Calculated properties

rhombohedral CsRb3Li2In2Cl12 [R3m, #160] by vdW-DF => mean electron effective mass 0.79 m_e
3R-tungsten(IV) sulfide [R3m, #160], isolated sheet, 2-layer-thick film by SCAN => mean electron effective mass 0.29 m_e
K2MgZnF6 [Fm-3m] by DFT (r2SCAN) => mean electron effective mass 0.54 m_e
tetragonal Zn6Te4SSe [P-4m2, #115] by DFT-LDA => mean electron effective mass 0.09 m_e
TiSi3O8 [Immm] by r2SCAN+rVV10 => mean electron effective mass 1.58 m_e
orthorhombic GaAl4Sb5 [Imm2, #44] by PBE+D4 => mean electron effective mass 0.16 m_e
monoclinic GeC3Si4O16 [C2, #5] by DFT (PBE) => mean electron effective mass 0.79 m_e
SnGe2Sb6Se6Te6, isolated sheet by DFT (PBE) => mean electron effective mass 0.10 m_e
rhombohedral HfZrN2I2 [R3m, #160] by DFT-LDA => mean electron effective mass 0.95 m_e
monoclinic Sn5S9Se [Cm, #8], isolated sheet, 1-layer slab by DFT-LDA (remark: doubtful) => mean electron effective mass 0.36 m_e
tetragonal Na2PdI2Br4 [I4/mmm, #139] by DFT (r2SCAN) => mean electron effective mass 0.12 m_e
gamma-gallium monoselenide [R3m, #160], isolated sheet, 1-layer slab by r2SCAN+D3(BJ) => mean electron effective mass 0.17 m_e
orthorhombic GeSiO4 [C2221, #20] by DFT (PBEsol) => mean electron effective mass 0.60 m_e
monoclinic Ga3AlAs4 [Pm, #6] by DFT (PBEsol) => mean electron effective mass 0.05 m_e
24H-CdI2 [P3m1], sheet, 3 layers by optB88-vdW => mean electron effective mass 0.59 m_e
monoclinic Sn3SSe5 [Cm, #8], isolated sheet, 1-layer slab by PBEsol+D3 (remark: doubtful) => mean electron effective mass 0.32 m_e
Ge2SSe [P21/m], sheet, 4 layers by WC (remark: doubtful) => mean electron effective mass 0.45 m_e
rhombohedral Bi2SSeTe [R3m, #160] by PW91 (remark: doubtful: the gap is so narrow that the bands may be inverted) => mean electron effective mass 0.14 m_e
monoclinic MgZn2Cd3O6 [Cm, #8] by DFT (PBE) => mean electron effective mass 0.12 m_e
LaBi3Al4O12 [Im-3m] by DFT (PBEsol) (remark: doubtful) => mean electron effective mass 0.30 m_e
tetragonal YSc2InN4 [I4/mmm, #139] by DFT-LDA => mean electron effective mass 0.30 m_e
Mg2CdZn3O6 [Cm] by PBE+D3 => mean electron effective mass 0.20 m_e
triclinic La3Y3TaNbO14 [P1, #1] by DFT (PBEsol) (remark: doubtful) => mean electron effective mass 1.60 m_e
rhombohedral ZnSiN2 (zinc silicon nitride) [R3m, #160] by PBE+D3 => mean electron effective mass 0.20 m_e